DFT results

Calculations on atomic B adsorbed on Rh(100) with rev-vdW-DF2 yield a shortest bond from adsorbate B to surface Rh of 2.04 Å.